- CdSiSb$_{2}$ (I-42d, tetragonal), interstitial Si (Si$_{i}$), in the growth that favours it most: r²SCAN+rVV10 with HSE06 band edges formation energy with Fermi level in mid gap 2.77 eV
- Ga$_{4}$TiO$_{8}$ (C2/m, monoclinic), Ga monovacancy (VGa), site 4i at 0.46 0 0.29: r²SCAN with HSE06 band edges emission width at 300 K (electron capture at charge -2) 0.70 eV
- orthorhombic strontium stannate (Pnma, orthorhombic), (001)-oriented surface, terminated by 2 O over O: DFT-r2SCAN filled surface states above valence top 0.35 eV, empty surface states below conduction bottom 0.30 eV, tensile surface stress averaged over directions 1.3 N/m
- BaAg5In (Pnma): DFT-r2SCAN volume 22.2 Å³/atom
- α-quartz silica, Mg substituting for Si complexed with Mg substituting for Si (MgSi–MgSi): DFT-HSE06 (remark: Mg_Si–Mg_Si(-4) may not be converged; Mg_Si–Mg_Si can rearrange into a lower defect) binding energy (positive if they attract) (Fermi level at the conduction band's bottom) -2.75 eV
- BaGeTeO$_{6}$ (P312, trigonal), K substituting for Ba (KBa), in the growth that favours it most: r²SCAN with HSE06 band edges formation energy with Fermi level at valence band top (charge 0) 1.89 eV, formation energy with Fermi level at valence band top (charge -1) 3.12 eV
- mullite-type Bi$_{2}$Al$_{4}$O$_{9}$, Sn substituting for Bi (SnBi), in the growth that favours it most: r²SCAN with HSE06 band edges formation energy with Fermi level in mid gap 1.55 eV
- platinum (Fm-3m, cubic), dilute Au solute: DFT-r2SCAN (remark: it replaces Pt) heat of solution from its element 0.28 eV, heat of solution at saturation 0.28 eV, change of volume 2.0 Å³ per solute atom, strongest binding with a neighbouring vacancy 0.00 eV